First-principles data

- Ag6SeO6 (space group R-3), -2% biaxial strain in the (11-20) plane: PBEsol electronic density of states near the Fermi level (within about 0.4 eV) 0.223 states/eV per atom, energy difference ΔE with respect to the unstrained lattice 2.996 meV/atom, mean in-plane stress σ∥ (positive = tensile) -1.713 GPa
- CsKLaBiSe₄ (space group P2/m, No. 10): r²SCAN+D3(BJ) (remark: doubtful) electron effective mass 0.33 m_e
- Ta₂MoS₄Se₂ (space group P3m1, No. 156): r²SCAN+rVV10 electronic density of states near the Fermi level (within about 0.2 eV) 0.571 states/eV per atom
- MgTaAu₆ (space group P4/mmm, No. 123): HISS electronic density of states near the Fermi level (within about 0.2 eV) 0.354 states/eV per atom, G_VRH 35.48 GPa, Hill Young's modulus EH 98.36 GPa, elastic stiffness coefficient c11 172.1 GPa, elastic stiffness coefficient c12 135.2 GPa, elastic stiffness coefficient c13 127.6 GPa
- ScNiTiSi2 (space group C2/m): PET-OMat-S (machine-learned potential) (remark: without LO-TO splitting) highest phonon wavenumber at q = 0 (without LO–TO splitting) 436 1/cm
- Cs₂InF₅ (space group P4/mmm, No. 123), +1.5% (001) biaxial strain: r²SCAN atomic volume 24.1 Å³/atom
- Al₆Se₅S (space group P3m1, No. 156), +1.5% (0001) biaxial strain: HSE06+D3 atomic volume 25.2 Å³/atom
- Ag₅Al₂ (space group I4/mmm, No. 139), external pressure of 2.5 GPa: PBEsol R(589 nm) 68.11 %, real refractive index (589 nm) 1.576, extinction coefficient at 589 nm 3.624, real refractive index (193 nm) 1.092, extinction coefficient at 193 nm 1.343